DFT results

Q: What does PBE0-D3(BJ) give for the gas-phase reaction W(NtBu)2(OiPr)2 → W(NtBu)2(OiPr) + OiPr (remark: not checked against measurements)?
A: The bond dissociation enthalpy at 298 K is 419.6 kJ/mol and the ΔS(298 K, 1 bar) for the reaction is 216 J/(mol K).